compound  space group  case  method  remark  result
monoclinic Ga2O3  -  H_i–O_i, net spin moment: 1 μB for charge +2, 0 μB for charge +1  HSE06  the pair isn't bound at some charges; from an extrapolated curve; such barriers missed their lab check, and real ones can be far lower  nonradiative electron capture barrier in the Marcus approximation, charge state +2 before capture 0.45 eV
3C-SiC  F-43m  Zn on Si's site, net spin 2 μB at charge 0 and 1 μB at charge -1  HISS  such barriers missed their lab check, and real ones can be far lower  nonradiative electron capture barrier in the Marcus approximation, charge state 0 before capture 1.05 eV; Eb (Marcus), hole capture, q = -1 0.21 eV
Si  -  In_Si–S_Si, net spin moment: 0 μB for charge +1, 1 μB for charge 0  HISS  such barriers missed their lab check, and real ones can be far lower  nonradiative electron capture barrier in the Marcus approximation, charge state +1 before capture 0.09 eV
hafnium zirconium oxide HfZrO4  Pc  N_i defect, M_tot = 1 μ_B at q = +4, M_tot = 0 μ_B at q = +3, metastable state at q = +3  HSE06  one charge is never the lowest (negative U); an unsure charge correction; from an extrapolated curve; such barriers missed their lab check, and real ones can be far lower  nonradiative electron capture barrier in the Marcus approximation, charge state +4 before capture 1.44 eV
alpha-Al2O3  R-3c  Be on Al's site, net spin 1 μB at charge 0 and 0 μB at charge -1  HISS  such barriers missed their lab check, and real ones can be far lower  Eb (Marcus), hole capture, q = -1 0.00 eV